First-principles data

K₂Au₂GeSe₄ [Fddd] by PBE -> enthalpy of formation -0.6 eV/atom